- MgSiO<sub>3</sub> ilmenite, +3% biaxial strain in (11-20), no Poisson relaxation: r²SCAN strong-absorption edge at α = 10 × 10⁴ cm⁻¹ 7.259 eV, optical reflectivity at a wavelength of 589 nm 7.063 %, index of refraction at 589 nm 1.724, imaginary part of the refractive index at 589 nm 0.000, index of refraction at 193 nm 1.985, imaginary part of the refractive index at 193 nm 0.012 [observed: unstrained MgSiO3 (enstatite): refractive index = 1.65 (approximate average index)]